Calculated properties

CdZn (112̄0) (space group P6̄m2, hexagonal), 8.7 Å film by revPBE -> density of electronic states g(E) within roughly 0.2 eV on either side of the Fermi level 0.396 states/eV per atom
corundum-type In2O3 (space group R-3c), (0001) surface, 7.3 Å film by HSE06@PBE -> IP 7.9 eV [experimental value: In2O3 (Ia-3): ionisation energy 8.15 eV]
L11 NiCu, neutral interstitial H atom (Hᵢ), 32-atom cell by r²SCAN (remark: doubtful: the cells may be in different spin or electronic states, so their differences needn't come from the stated change) -> density of electronic states g(E) within roughly 0.4 eV on either side of the Fermi level 0.891 states/eV per atom
Mg₂ZnO₃ (space group P3̄m1, trigonal), neutral Zn on the Mg site (ZnMg), 24-atom cell, from the pure elements by GGA-PBEsol -> energy of formation 2.9 eV
MgZnO₂ (space group P3m1, trigonal) by GGA-PBE -> average volume per atom 12 Å^3/atom
delta-titanium(II) hydride (space group Fm3̄m, cubic) by r²SCAN+rVV10 -> density of electronic states g(E) within roughly 0.2 eV on either side of the Fermi level 0.554 states/eV per atom, average Fermi velocity 1.976 10⁵ m/s
Ta₂NbW₃ (space group Pm, monoclinic) by GGA-PBE -> avg. distance from Ta to its 8 NNs 2.821 Å
CuTe (space group Fm-3m), (110) surface, 3.8 Å film by PBE+D3(BJ) -> specific surface energy 0.8 J m-2
Zn₆Se₂STe₃ (space group P31m, trigonal) by PET-MAD-S 1.6 (machine-learned potential) -> E_f -0.7 eV atom⁻¹
Ca2Zn2S3Se (space group P3m1), (11-20) surface, 6.3 Å film by GGA-PBE -> mean NN distance 2.457 Å, geometric slab thickness excluding atomic radii 4.600 Å, shortest interatomic contact 2.267 Å
TaMoS₄ (space group C2/m, monoclinic) by LDA (remark: doubtful: it includes the strain energy of another functional's geometry) -> E_f -1.3 eV atom⁻¹
Ta₂V (0 0 1) (space group Fmmm, orthorhombic), 19.9 Å film by LDA -> vacuum work function 4.6 eV
PbGeSi (space group C2, monoclinic) by GGA-PBEsol -> average volume per atom 27 Å^3/atom
Nb₂WMo₂ (101̄1) (space group R3̄m, rhombohedral), 11.3 Å film by GGA-PBE (remark: doubtful: it includes the strain energy of another functional's geometry) -> specific surface energy 3.0 J m-2
molybdenum monocarbide (MoC), (112̄0) slab, about 7 Å thick by GGA-PBE -> vacuum work function 4.3 eV
Pd₅PtGe₃ (0 1 0) (space group Amm2, orthorhombic), 11.5 Å film by vdW-DF-cx -> density of electronic states g(E) within roughly 0.2 eV on either side of the Fermi level 0.292 states/eV per atom